DFT results

orthorhombic BaCu2Ga5 [Immm], Co_Cu defect, 1 in 8 by DFT (PBEsol) -> density of states N(E) averaged over approximately E_F ± 0.4 eV 0.345 states/eV per atom
tetragonal SrCaIr2Si2 [P4mm], Ni_Ir defect, 1 in 8 by DFT (r2SCAN) -> density of states N(E) averaged over approximately E_F ± 0.4 eV 0.458 states/eV per atom
trigonal FeCo2Ni [P3m1], Cr_Fe defect (next to 9 Fe and 3 Ni), 16.7% Cr by DFT (PBEsol) (remark: doubtful) -> density of states N(E) averaged over approximately E_F ± 0.4 eV 1.169 states/eV per atom, degree of spin polarisation around E_F -31.33 %, net spin magnetization integrated over the cell 27.3 μB, maximum site-projected spin moment 2.255 μB
Ag3AsO4 [P-43n], Al substituting for Ag, 16.7% Al by WC (remark: doubtful: the average over energy may be far from the value at the Fermi level itself, and can even change the other way) -> density of states N(E) averaged over approximately E_F ± 0.4 eV 0.276 states/eV per atom